Computed values

compound & space group & system & functional & remark & result & observed \\
\hline
Hg3Be2Se3Te2 & R3m & at 4 GPa & r2SCAN & - & density 8.374 g/cm³; mean distance to the nearest neighbour 2.606 Å; mean distance from the Hg site to its 6 nearest neighbours 2.925 Å & - \\
CaGa2Te4 & Cccm & - & r2SCAN & - & density 5.117 g/cm³; mean distance to the nearest neighbour 2.740 Å; lattice constant a 6.761 Å; lattice constant b 11.49 Å; lattice constant c 11.53 Å; mean distance from the Ca site to its 8 nearest neighbours 3.413 Å & - \\
TiCo4Cu & F-43m & - & r2SCAN & doubtful & density 8.007 g/cm³; mean distance to the nearest neighbour 2.468 Å; lattice constant a 6.604 Å; mean distance from the Cu site to its 16 nearest neighbours 2.768 Å & - \\
C6H18Si2Se & C2/c & - & HSE06+D3 & - & density 1.343 g/cm³; mean distance to the nearest neighbour 1.193 Å; lattice constant a 9.104 Å; lattice constant b 10.87 Å; lattice constant c 11.54 Å; β of the conventional cell 102.5 ° & - \\
HfZr6In & Cmmm & Cmmm atomic arrangement & r2SCAN & - & density 7.633 g/cm³; mean distance to the nearest neighbour 3.117 Å; lattice constant a 6.352 Å; lattice constant b 19.01 Å; lattice constant c 9.089 Å & - \\
Ca2PbCl6 & P-31m & P-31m ordered phase, 33% dissimilar pairs & HSE06+D3 & - & density 3.097 g/cm³; mean distance to the nearest neighbour 2.772 Å; lattice constant a 7.255 Å; lattice constant c 11.76 Å & - \\
SrSc2ZrO6 & P4/mmm & - & HSE06 & - & density 4.845 g/cm³; mean distance to the nearest neighbour 2.124 Å; lattice constant a 3.928 Å; lattice constant c 8.102 Å; mean distance from the Zr site to its 12 nearest neighbours 2.613 Å & - \\
SrMgLiSi2 & P4_2/mmc & - & PBEsol & - & density 2.747 g/cm³; mean distance to the nearest neighbour 2.683 Å; lattice constant a 4.360 Å; lattice constant c 11.13 Å; mean distance from the Li site to its 4 nearest neighbours 2.709 Å & - \\
RuBi4Br2 & I4/m & +3% isotropic strain within the (110) plane & r2SCAN+D3(BJ) & doubtful: the cells may differ in a second way, such as a distortion that only some of them made, so their differences needn't come from the stated change & density 8.027 g/cm³; strain normal to the (110) plane -2.171 % & - \\
B3AlN4 & Amm2 & - & r2SCAN & - & density 3.404 g/cm³; mean distance to the nearest neighbour 1.601 Å; lattice constant a 2.690 Å; lattice constant b 5.419 Å; lattice constant c 7.726 Å; mean distance from the N site to its 4 nearest neighbours 1.662 Å & - \\
Co3Pt2 & P-3m1 & - & PBEsol & - & density 14.95 g/cm³; mean distance to the nearest neighbour 2.494 Å; lattice constant a 2.625 Å; lattice constant c 21.11 Å; mean distance from the Pt site to its 12 nearest neighbours 2.722 Å & - \\
Ag2CuSn9 & C2/m & - & PBEsol & - & density 7.727 g/cm³; mean distance to the nearest neighbour 2.784 Å; lattice constant a 17.22 Å; lattice constant b 7.306 Å; lattice constant c 4.605 Å; β of the conventional cell 91.54 ° & - \\
AuAsO2 & C2/m & - & PBEsol & - & density 8.569 g/cm³; mean distance to the nearest neighbour 1.914 Å; lattice constant a 12.25 Å; lattice constant b 3.061 Å; lattice constant c 6.328 Å; β of the conventional cell 96.88 ° & - \\
BAl6N6Sb & R3m & - & r2SCAN & - & density 3.751 g/cm³; mean distance to the nearest neighbour 1.881 Å; lattice constant a 3.029 Å; lattice constant c 63.26 Å; mean distance from the N site to its first shell of neighbours 1.851 Å & - \\
Cu8Al & C2/m & - & PBEsol & - & density 8.408 g/cm³; mean distance to the nearest neighbour 2.527 Å; lattice constant a 8.424 Å; lattice constant b 7.627 Å; lattice constant c 3.642 Å; β of the conventional cell 115.4 ° & - \\
Li2Nb2SeS5 & Cm & - & r2SCAN & - & density 4.140 g/cm³; mean distance to the nearest neighbour 2.476 Å; lattice constant a 12.91 Å; lattice constant b 3.423 Å; lattice constant c 7.969 Å; β of the conventional cell 90.89 ° & - \\
Ni2AuAgSb4 & P2/m & - & r2SCAN & - & density 9.227 g/cm³; mean distance to the nearest neighbour 2.657 Å; lattice constant a 5.479 Å; lattice constant b 4.158 Å; lattice constant c 7.182 Å; β of the conventional cell 90.01 ° & - \\
V2Mn2FeAl & Cmcm & - & PBEsol & - & density 6.790 g/cm³; mean distance to the nearest neighbour 2.390 Å; lattice constant a 4.598 Å; lattice constant b 8.163 Å; lattice constant c 7.678 Å; mean distance from the V site to its 16 nearest neighbours 2.764 Å & - \\
PdCr2Te4 & C2/m & - & PBEsol & not the ground state & density 7.569 g/cm³; mean distance to the nearest neighbour 2.684 Å; lattice constant a 13.48 Å; lattice constant b 3.949 Å; lattice constant c 6.746 Å; β of the conventional cell 118.3 ° & - \\
PtN2 & Pa-3 & +0.8% biaxial strain in the (001) plane & HSE06 & - & density 13.35 g/cm³; mean distance to the nearest neighbour 1.633 Å; shortest distance from Pt to its first shell of neighbours 2.066 Å; longest distance from Pt to its first shell of neighbours 2.081 Å; strain normal to the (001) plane -0.186 % & - \\
SbVO4 & Cmc21 & - & r2SCAN & - & density 5.092 g/cm³; mean distance to the nearest neighbour 1.839 Å; lattice constant a 3.776 Å; lattice constant b 14.10 Å; lattice constant c 5.799 Å; mean distance from the V site to its 6 nearest neighbours 1.943 Å & SbVO4 (P42/mnm): density 5980 kg/m³, or 5.98 g/cm³ \\
In3GeBi & P2_1/m & - & PBEsol & - & density 8.127 g/cm³; mean distance to the nearest neighbour 2.950 Å; lattice constant a 4.520 Å; lattice constant b 4.975 Å; lattice constant c 11.51 Å; β of the conventional cell 98.81 ° & - \\
BaRh2O6 & P-31m & - & r2SCAN & - & density 5.509 g/cm³; mean distance to the nearest neighbour 2.022 Å; lattice constant a 5.240 Å; lattice constant c 5.567 Å; mean distance from the Ba site to its 6 nearest neighbours 2.681 Å & - \\
HfZr2CrC4 & P1 & P1 atomic arrangement & r2SCAN & - & density 7.928 g/cm³; mean distance to the nearest neighbour 2.230 Å; lattice constant a 5.606 Å; lattice constant b 6.479 Å; lattice constant c 6.483 Å & - \\